Computed values

At the r2SCAN level, ZrSc₄N₂ (C2/m) shows a highest magnetic moment on any atom of 0.35 μ_B, a magnetization of 0.00 T, a magnitude of the spin polarization at the Fermi level of 0.00 % and an energy by which FM order is favored over the best competing order of -5 meV per magnetic atom.
According to r2SCAN, Hf₄LiB₆ (P6̄m2) (remark: the magnetic order is undecided) has a highest magnetic moment on any atom of 0.10 μ_B, a magnetization of 0.05 T and a magnitude of the spin polarization at the Fermi level of 3 %.
At the OFR2 level, CuNiMn₂ (I4/mmm) shows a highest magnetic moment on any atom of 3.16 μ_B, a magnetization of 0.00 T, a magnitude of the spin polarization at the Fermi level of 0.00 % and an energy by which FM order is favored over the best competing order of -185 meV per magnetic atom.
According to r2SCAN+rVV10, NbSn₂SiS₆ (P1) has a highest magnetic moment on any atom of 0.33 μ_B and an energy by which FM order is favored over the best competing order of -7 meV per magnetic atom.
At the r2SCAN level, CuCoVTiCa (P3m1) (remark: the magnetic order is undecided) shows a highest magnetic moment on any atom of 1.38 μ_B, a magnetization of 0.08 T and a magnitude of the spin polarization at the Fermi level of 24 %.
According to r2SCAN+U+rVV10, MoCoF₇ (P2₁/c) has a highest magnetic moment on any atom of 2.59 μ_B, a magnetization of 0.00 T and an energy by which FM order is favored over the best competing order of -14 meV per magnetic atom.
According to r2SCAN, RuGaSrO₅ (C2/c) has a highest magnetic moment on any atom of 1.42 μ_B, a magnetization of 0.00 T and an energy by which FM order is favored over the best competing order of -128 meV per magnetic atom.
At the r2SCAN+rVV10 level, Ba₂P (I4/mmm) (remark: the magnetic order is undecided) shows a highest magnetic moment on any atom of 0.05 μ_B, a magnetization of 0.03 T and a magnitude of the spin polarization at the Fermi level of 6 %.
According to r2SCAN+U+rVV10, TaTiF₇ (C2/m) (remark: the magnetic order is undecided) has a highest magnetic moment on any atom of 0.71 μ_B, a magnetization of 0.10 T and an energy by which FM order is favored over the best competing order of 0.0 meV per magnetic atom.
According to r2SCAN, Fe₉Th₂Si (P3m1) has a highest magnetic moment on any atom of 2.71 μ_B, a magnetization of 0.00 T, a magnitude of the spin polarization at the Fermi level of 0.00 % and an energy by which FM order is favored over the best competing order of -10 meV per magnetic atom.
At the r2SCAN+rVV10 level, CuCr₂As₂ (P6̄m2) shows a highest magnetic moment on any atom of 3.49 μ_B, a magnetization of 1.00 T, a magnitude of the spin polarization at the Fermi level of 97 % and an energy by which FM order is favored over the best competing order of 67 meV per magnetic atom.
According to r2SCAN+rVV10, WNbGaS₅ (P1) has a highest magnetic moment on any atom of 1.03 μ_B and an energy by which FM order is favored over the best competing order of -2 meV per magnetic atom.
According to r2SCAN+U, WHfO₄ (P2₁) (remark: the magnetic order is undecided) has a highest magnetic moment on any atom of 0.98 μ_B, a magnetization of 0.32 T and an energy by which FM order is favored over the best competing order of 0.0 meV per magnetic atom.
According to r2SCAN+rVV10, Zr₃O₇ (C2/m) has a highest magnetic moment on any atom of 0.56 μ_B, a magnetization of 0.00 T and an energy by which FM order is favored over the best competing order of -8 meV per magnetic atom.
According to r2SCAN+U, TiIn₁₂Fe₇Cu₄O₃₃ (P6̄) (remark: the magnetic order is undecided) has a highest magnetic moment on any atom of 3.89 μ_B and a magnetization of 0.10 T.
At the r2SCAN level, Mn₃TiC (P4/nmm) shows a highest magnetic moment on any atom of 3.46 μ_B, a magnetization of 0.00 T and a magnitude of the spin polarization at the Fermi level of 0.00 %.